Calculated properties

In4Mn2Sc (I4/mmm) by GGA-PBEsol → magnetic moment 0.8 μB/atom
AlKSe2 (I4/mcm) by GGA-PBEsol → formation energy -1.1 eV/atom